{"compound": "α-aluminium oxide", "system": "Mg substitutional on Al, charge +1, spin 1, about C1 symmetry, nucleus: O with 3 Al at 1.84 to 1.92 Å and 1 Mg at 1.96 Å, 4.25 Å from the atom with the most spin", "method": "DD-PBE0 on HSE06 geometries", "remark": "the sign means little, as η is near 1", "¹⁷O C_Q [MHz]": 1.95}